According to HISS, CsFeF$_6$ (space group R$\bar{3}$m, No. 166) has a conduction-band effective mass of 3.15 m_e.
At the r2SCAN+rVV10 level, SnZn$_4$Se$_5$ (space group I$\bar{4}$m2, No. 119) (remark: doubtful) shows a conduction-band effective mass of 0.51 m_e.
At the PBEsol level, MgCu$_2$SiSeTe$_3$ (space group Cm, No. 8) shows a conduction-band effective mass of 0.10 m_e.
According to r2SCAN+rVV10, BaPbCdO$_2$Br$_2$ (space group Cm, No. 8) has a conduction-band effective mass of 0.90 m_e.
According to r2SCAN, CsZn4P2As (space group P4/mmm, tetragonal) has a conduction-band effective mass of 0.22 m_e.
At the HLE16 level, MgZn$_4$STe$_4$ (space group I$\bar{4}$, No. 82) shows a conduction-band effective mass of 0.20 m_e.
At the vdW-DF3-opt2 level, Rb$_2$Pt$_3$Se$_4$ (space group Fmmm, No. 69) shows a conduction-band effective mass of 0.62 m_e.
According to r2SCAN+D3(BJ)-ATM, MgSc$_2$O$_4$ (space group Imma, No. 74) has a conduction-band effective mass of 1.03 m_e.
At the PBEsol level, Na$_2$CaPbCl$_6$ (space group R3, No. 146) shows a conduction-band effective mass of 1.38 m_e.
At the r2SCAN level, Fr2PbCl4 (space group I4/mmm) shows a conduction-band effective mass of 0.34 m_e.
At the r2SCAN level, Zn$_3$SeTe$_2$ (space group Imm2, No. 44) shows a conduction-band effective mass of 0.12 m_e.
At the HLE17 level, MgCdZn2Te4 (space group P-42m) shows a conduction-band effective mass of 0.16 m_e.
According to PBEsol, YTeH (space group P6$_3$/mmc, No. 194) has a conduction-band effective mass of 0.31 m_e.
At the r2SCAN level, ordered Na$_{1.5}$Li$_{0.5}$Se (space group P$\bar{4}$m2, No. 115) shows a conduction-band effective mass of 0.27 m_e.
At the PBEsol level, CsRb$_2$Na$_3$As$_2$ (space group R$\bar{3}$m, No. 166) (remark: doubtful: the gap is so narrow that the bands may be inverted) shows a conduction-band effective mass of 0.07 m_e.
At the LDA level, Sc$_2$InAlN$_4$ (space group P2/m, No. 10) shows a conduction-band effective mass of 0.48 m_e.
According to AM05, Sr$_2$LuAsO$_6$ (space group Fm$\bar{3}$m, No. 225) has a conduction-band effective mass of 0.37 m_e.
According to r2SCAN, Pb5SeTe4 (space group C2/m) (remark: doubtful) has a conduction-band effective mass of 0.16 m_e.
At the HSE06+D3(BJ) level, HRhSe2 (space group Pmn2_1, orthorhombic) shows a conduction-band effective mass of 0.47 m_e.
According to PBEsol, ordered In$_{0.25}$Al$_{0.75}$Sb (space group P$\bar{4}$m2, No. 115) (remark: doubtful) has a conduction-band effective mass of 0.14 m_e.
According to HSE06+D3(BJ), HfPtSSe3 (space group Pm) (remark: doubtful) has a conduction-band effective mass of 0.38 m_e.
According to r2SCAN, Pb$_2$AlNbO$_6$ (space group Fm$\bar{3}$m, No. 225) (remark: doubtful) has a conduction-band effective mass of 0.67 m_e.
According to r2SCAN, Al$_3$TaO$_7$ (space group C222$_1$, No. 20) has a conduction-band effective mass of 1.15 m_e.
At the TASK level, Pb$_4$GeS$_3$Se$_2$ (space group I4mm, No. 107) shows a conduction-band effective mass of 0.30 m_e.
According to r2SCAN, CsK3RbF5 (space group Cm) has a conduction-band effective mass of 0.50 m_e.
According to PBEsol, In$_3$GaAlP$_5$ (space group R3m, No. 160) has a conduction-band effective mass of 0.10 m_e.
At the r2SCAN+D3(BJ)-ATM level, Ca$_2$ScTaO$_6$ (space group Fm$\bar{3}$m, No. 225) shows a conduction-band effective mass of 0.56 m_e.
At the r2SCAN level, AlVO$_4$ (space group F$\bar{4}$3m, No. 216) shows a conduction-band effective mass of 3.44 m_e.
At the r2SCAN+rVV10 level, CaGaAlS$_4$ (space group Cmcm, No. 63) shows a conduction-band effective mass of 0.49 m_e.
According to PBEsol, NaAg$_3$Cl$_2$I$_2$ (space group C2, No. 5) has a conduction-band effective mass of 0.26 m_e.
According to r2SCAN+SOC, Sc$_4$MoWN$_8$ (space group F222, No. 22) has a conduction-band effective mass of 0.41 m_e.
According to optPBE-vdW, YNbO$_4$ (space group I4$_1$/amd, No. 141) has a conduction-band effective mass of 1.04 m_e.